Simulation summary

Co2RhSc3 [I4/mmm], under 4.5 GPa by r2SCAN meta-GGA -> density of states within about 0.4 eV of the Fermi level 0.408 states/eV per atom, spin polarisation near the Fermi level 10.61 %, largest spin moment on one atom 1.145 μB
Pt3Pd3Cr2 [Fmmm], nonmagnetic calculation by DFT-LDA -> density of states within about 0.4 eV of the Fermi level 1.769 states/eV per atom
CoAg2GeSe4 [Pmn2_1], 90° spiral spin structure by DFT (PBEsol) -> density of states within about 0.4 eV of the Fermi level 0.472 states/eV per atom, largest spin moment on one atom 1.839 μB, energy relative to the parallel start -22.67 meV per Co atom
NiMnSi [Cm] by HSE06 hybrid DFT -> density of states within about 0.4 eV of the Fermi level 0.306 states/eV per atom, spin polarisation near the Fermi level 9.94 %, largest spin moment on one atom 3.679 μB
FeCuBa2O3S [P4/nmm], ε_biax = -1.2% in the (100) plane by DFT (PBEsol) -> density of states within about 0.4 eV of the Fermi level 0.375 states/eV per atom, spin polarisation near the Fermi level -65.53 %, largest spin moment on one atom 3.539 μB, energy relative to the unstrained cell 2.236 meV/atom, mean in-plane stress, positive in tension -1.801 GPa
Ag2CdCu3Ga2S8 [P1], at 8 GPa by DFT (PBEsol) -> density of states within about 0.4 eV of the Fermi level 0.493 states/eV per atom
BaAu2VSe4 [I222], spins ferromagnetic by r2SCAN meta-GGA -> density of states within about 0.4 eV of the Fermi level 0.261 states/eV per atom, spin polarisation near the Fermi level 83.97 %, largest spin moment on one atom 1.227 μB
Mg2Mo3O8 [C2/m] by r2SCAN meta-GGA (remark: doubtful: two programs disagree under PBEsol) -> density of states within about 0.4 eV of the Fermi level 0.265 states/eV per atom
MoTiGe [Pnma], -1% [010] uniaxial strain by r2SCAN meta-GGA -> density of states within about 0.4 eV of the Fermi level 0.502 states/eV per atom, energy relative to the unstrained cell 0.836 meV/atom, uniaxial stress, positive in tension -1.695 GPa
Ga3Cu12Ge [Fmm2], (100) plane strained biaxially by +1%, remaining dimensions unchanged by r2SCAN meta-GGA -> density of states within about 0.4 eV of the Fermi level 0.293 states/eV per atom, energy relative to the unstrained cell 2.258 meV/atom, mean in-plane stress, positive in tension 3.202 GPa
PbTiScN [P-6m2] by r2SCAN meta-GGA -> density of states within about 0.4 eV of the Fermi level 0.539 states/eV per atom, energy relative to the P-3m1 order with 0% unlike pairs 15.94 meV/atom
Os2PO5 [I4_1/amd] by SCAN+rVV10 -> density of states within about 0.4 eV of the Fermi level 0.081 states/eV per atom